Bi4V2O11 [Cm] | r²SCAN | elastic constant (C44): 21.3 GPa | elastic constant (C55): 41.2 GPa | elastic constant (C66): 47.1 GPa | elastic constant (C15): 13.1 GPa | elastic constant (C25): 3.6 GPa | elastic constant (C35): 24.5 GPa